Calculated properties

At the r²SCAN level, Al at the fcc Cu Σ13 (431)[$\bar{1}$11] symmetric tilt boundary (site of lowest segregation energy, one solute atom per 0.98 nm²) shows a shortest Al–Cu interatomic distance involving the solute of 2.51 Å, a Bader charge of the aluminum solute of 1.50 e and an Al solute Voronoi volume of 14.0 Å^3.
According to r²SCAN, Al at the coincidence interface of Cu(111) with Ta-terminated rock-salt TaN(111) (most stable site, one solute atom per 0.72 nm², matched at 13:9 surface cells, rotated by 13.9°, TaN strained by -2.3% and -2.3%) (remark: an idealized interface, with no sites tried inside the TaN; the partner has distorted) has a shortest Al–Cu interatomic distance involving the solute of 2.42 Å, a shortest Al–Ta interatomic distance involving the solute of 2.81 Å, a Bader charge of the aluminum solute of 1.46 e and an Al solute Voronoi volume of 13.0 Å^3.